Computed values

formula  space group  case  functional  remark  result
c-In2O3  -  Re_In, 6-fold O-coordinated In site, mean distance 2.19 Å, total magnetic moment 1 μB for q = +3 and 2 μB for q = +2  HSE06  such values missed their lab check  relaxation energy in charge state +3, from the equilibrium geometry of charge state +2 0.98 eV; Huang–Rhys factor in charge state +3, starting from the geometry of charge state +2 23; energy of the effective phonon mode at charge +3, 1D configuration coordinate for the +3/+2 transition 38 meV; relaxation energy in charge state +2, from the equilibrium geometry of charge state +3 1.04 eV; Huang–Rhys factor in charge state +2, starting from the geometry of charge state +3 25; energy of the effective phonon mode at charge +2, 1D configuration coordinate for the +3/+2 transition 37 meV
wet-etch step in which H3PO4 in water breaks the Si-O bond of the SiO2 cluster model SiF3-OSi(OH)3  -  4 additional explicit water molecules, 1 M etchant, associative mechanism  LC-ωPBE-D3(BJ)/SMD//B3LYP-D4  this method missed its lab check; in ωB97M-V/SMD it lies below a neighboring minimum, so is no barrier from that side  fourth transition-state free energy with respect to infinitely separated reactants (hydrogen transfer, 25 °C) 27.3 kJ mol⁻¹
amorphous mixed oxide of indium, gallium and zinc in the atomic proportions 10:1:1  -  In atom (bonded to 5 O; 3.78 Å from the defect) at an O vacancy holding one H (charge +1; as H on metal; the missing O was bonded to 1 In, 1 Ga and 1 Zn; nearest metals Ga at 1.8 Å, Zn at 2.0 Å, In at 2.2 Å, In at 3.3 Å and In at 3.7 Å)  r²SCAN  such values missed their lab check, which had only other elements; a learned potential made the glass; the structure isn't a minimum in HSE06  ¹¹⁵In nuclear quadrupole coupling constant (C_Q) -188 MHz; EFG asymmetry parameter η 0.12
a-SiO2 with 2.1 OSiMe3/nm² and 2.1 OH/nm²  -  C atom (in C2H4O; bonded to H, O and C, and to C of the surface) of reacted MeCHO (turned into C3H7O (with CH3 from the slab, on Si)), θ = 0.69 nm⁻²  r²SCAN on r²SCAN+rVV10 geometries  one small patch, and a learned potential made the glass; the surface is metastable, as it has a lower form; other products may be lower  Bader effective charge of carbon in the ground state 0.53 e; Bader charge of C with the core hole (hole charge included) -0.56 e; adsorbate's uptake of Bader electrons in response to core ionisation (overstates the charge transfer) 0.62
CdTe  -  Pd_Cd, net magnetization 3 μB (q = +1), 2 μB (q = 0)  HISS  from an extrapolated curve; such barriers missed their lab check, and real ones can be far lower  classical barrier to electron trapping by the defect in charge state +1, from configuration-coordinate curves 1.96 eV
P replacing Si at the (114)[1-10] STGB in C11b MoSi2  -  one impurity atom per 0.81 nm²  r²SCAN  not checked against measurements  minimum segregation energy over all sites, relative to a substitutional site in bulk MoSi2 (negative if bound) -0.39 eV
clean (110) surface of molybdenum  -  band of the rock of CH3 bonded to Mo and Si (the lower in wavenumber of 2 such; 3 modes per cell) at the reacting site before the step F* + SiMe3* → SiMe3F (earlier: SiMe3F dissociates at its bond to F), in-plane cell area of 1.1 nm²  r²SCAN+rVV10  not checked against measurements  IIR per cell (E ⊥ surface) 0.5 km/mol
aqueous [Zr(C2H4NO2)(OH)(H2O)4]²⁺  -  pentagonal bipyramidal, singlet, ligand bound by 1 O on N and 1 carbonyl O, protonated at amide N; ligand, in any protonation state: acetohydroxamate  B3LYP-D4/C-PCM with no outer waters  -  highest harmonic frequency 3857 cm⁻¹
Si  -  B_i, charge state -1, free-carrier scattering neglected, defect concentration 1 × 10²⁰ cm⁻³  HSE06 (partly with r²SCAN force constants) + T-matrix and Boltzmann transport  the same calculation in r2SCAN missed its lab check on dopants that give free carriers; rough, as its electronic state depends on the k-points  average phonon-defect scattering rate at 1 THz 0.30 ns⁻¹; average phonon-defect scattering rate at 1.5 THz 1.8 ns⁻¹; average phonon-defect scattering rate at 2 THz 8.4 ns⁻¹; average phonon-defect scattering rate at 3 THz 120 ns⁻¹; average phonon-defect scattering rate at 4 THz 140 ns⁻¹; average phonon-defect scattering rate at 6 THz 120 ns⁻¹
AlN  -  (Ti_Al + Hf_Al) complex, charge 0, spin 1, about C1 symmetry, nucleus: N with 3 Al at 1.88 to 1.90 Å and 1 Hf at 2.09 Å, 4.8 Å from the atom with the most spin  DD-PBE0 on HSE06 geometries  -  isotropic ¹⁴N hfcc 3.07 MHz; nitrogen-14 anisotropic hyperfine parameter (A∥ − a)/2 0.60 MHz; CQ(¹⁴N) -0.83 MHz; net unpaired spin inside the atomic Voronoi polyhedron 0.027 electrons
Ru  P63/mmc  Si-C pair (Si on Ru's site and interstitial C), 96-site supercell, 2.05 Å apart, sharing no host neighbours, C beside 5 Ru  r²SCAN  -  closest C-Ru contact 1.99 Å
Ru2Al3  I4/mmm  Ti migration by the vacancy mechanism, on Ru's site, paired with a vacancy of Ru  RPBE on r²SCAN geometries  the same calculation in r2SCAN missed its lab check; a structure wasn't relaxed in its final electronic state; an upper bound  Q at fixed vacancy concentration 2.84 eV
reaction 13/6 [AlCl3]2(g) + ZrI4(g) + 13/2 H2(g) → ZrAl3(s) + 4/3 AlI3(g) + 13 HCl(g)  -  -  optB88-vdW//rev-vdW-DF2  this method missed its lab check, putting depositions too far uphill  ΔE_elec of reaction 16.46 eV; Gibbs free energy of reaction at 200 °C and 1 bar partial pressure of each gas 13.08 eV; Gibbs free energy of reaction at 300 °C and 1 bar partial pressure of each gas 12.39 eV; Gibbs free energy of reaction at 400 °C and 1 bar partial pressure of each gas 11.72 eV
the reaction Si2Cl6* → SiCl2SiCl3* + Cl* on Si-terminated TaSi2(10-12) precovered with 6.5 CH3O per nm²  -  1.53 nm² cell  RPBE//rev-vdW-DF2  the surface itself rearranges; the barrier may be too low, as DFT didn't follow the whole path  transition-state level on the energy profile, with the gas-phase reactant as zero 2.10 eV
diamond-cubic Ge  Fd-3m  Al on Ge's site next to N on Ge's site, net spin 0 μB at charge 0 and 1 μB at charge -1  HSE06  one charge is never the lowest (negative U)  ΔQ (0/-1) 5.03 amu^½ Å; largest single-atom relaxation between charge states 0 and -1 0.50 Å
RuAl  Pm-3m  V_Al–Br complex  RPBE on rescaled r²SCAN geometries  not checked against measurements; the small cell strains the interstitial, raising its energy; the lone vacancy reconstructs, with one Ru atom moved from its own site to a site of Al  base-10 logarithm of the number of vacancies per host atom needed to bind half of the bromine atoms at 100 °C -81.1; base-10 logarithm of the number of vacancies per host atom needed to bind half of the bromine atoms at 400 °C -44.8; base-10 logarithm of the number of vacancies per host atom needed to bind half of the bromine atoms at 800 °C -27.9
gaseous GaMe2(OEt)  -  name: ethoxodimethylgallium  binary-encounter-Bethe (BEB) theory on G0W0 levels//ωB97X-D3(BJ)  not checked against measurements  total ionisation cross section σ_ion for 10 eV electrons 0.0156 Å²; total ionisation cross section σ_ion for 12 eV electrons 0.560 Å²; total ionisation cross section σ_ion for 15 eV electrons 2.09 Å²; total ionisation cross section σ_ion for 20 eV electrons 5.96 Å²; total ionisation cross section σ_ion for 30 eV electrons 11.5 Å²; total ionisation cross section σ_ion for 50 eV electrons 16.2 Å²
antiferrodistortive SrTiO3  -  Zn_Ti, net magnetization 1 μB (q = -1), 0 μB (q = -2)  HSE06  one charge is never the lowest (negative U); depends on the cell's size; may include a distortion of the host itself; from an extrapolated curve; such barriers missed their lab check, and real ones can be far lower  Marcus electron-capture barrier, q = -1 0.57 eV; hole capture barrier Eb (classical, CCD, initial charge state q = -2) 0.16 eV; hole capture barrier from Marcus theory (initial charge state -2) 0.19 eV
hydroxylated α-Al2O3(0001), with 15.3 bridging OH per nm²  -  reaction O-H* + (O)2Ta(NMe2)3* → (O)3Ta(NMe2)2* + HNMe2 (later ligand exchange; following O-H* + Ta(NMe2)5 → O-Ta(NMe2)4* + HNMe2 and then O-H* + O-Ta(NMe2)4* → (O)2Ta(NMe2)3* + HNMe2; the grafted Ta is bonded to two O and one OH of the surface), 1.37 nm² cell  rev-vdW-DF2//r²SCAN+rVV10  r2SCAN+rVV10 missed its lab check on barriers; the path ends above the lowest product, and the step's own rise may be far lower  maximum rise in energy from any state to a later one on the full reaction and desorption profile 1.88 eV
aqueous In(OH)2(H2O)-PH2 + OH⁻ reaction (In–P cleavage, InP cluster model)  -  1 further explicit water, etchant at 1 mol/L, an alternative to the lowest path found, hydrolysis  PBE0-D3(BJ)/SMD//B3LYP-D4  this method missed its lab check; the vibrations don't confirm a saddle; the metal has fewer neighbors than in many solids, so may react far more easily than its film; the metal may hold too few waters; with so few waters the barrier may be far off; ωB97M-V's barriers on metals are below measured ones  Δ‡G at 25 °C (greatest increase from the reactants or any preceding local minimum) 117.1 kJ mol⁻¹
gadolinium-doped HfO2 in the polar Pca2_1 phase, Gd on 6.25% of cation sites with compensating V_O on 1.56% of O sites  -  (001) film with εxx = εyy = +1% in the film plane, one Hf30Gd2O63 SQS supercell, homogeneous reversal, former spacer layers carrying the polarization afterwards and former polar layers acting as spacers  r²SCAN+rVV10  not checked against measurements  ferroelectric switching energy barrier 37.6 meV per formula unit; energy difference between the reversed and initial states at fixed dopant positions 15.7 meV per formula unit; spontaneous polarization Ps (half the switched charge along c) 45.7 μC/cm2
gaseous AlCl(NH2)  -  name: amidochloroaluminium  binary-encounter-Bethe (BEB) theory on G0W0 levels//ωB97X-D3(BJ)  this method missed its lab check  maximum total ionisation cross section by electron impact 9.51 Å²
ferroelectric LiNbO3  R3c  Cd on Li's site  r²SCAN with HSE06 band edges  a further charge may be stable; this method missed its lab check  most positive stable charge state 1 e; minimum stable charge state 0.00 e
fluorinated wurtzite ZnO(10-10) with 11.9 F/nm²  -  ligand transfer F* + ZrCl4 → Cl* + ZrFCl3, which hands Cl to a top Zn atom (originally bonded to 4 F and 1 O), surface area of 1.34 nm² per cell  r²SCAN+rVV10  the surface is metastable, as it has a lower form  Bader charge of the reacting F atom in the activated complex -0.75 e; Bader charge of the reacting Zr atom in the activated complex 2.55 e; Bader charge of the reacting Cl atom in the activated complex -0.60 e